{"formula": "Zr₃HfO₈", "sg": "Amm2", "xc": "PBEsol", "mean electron mass [electron masses]": 0.79}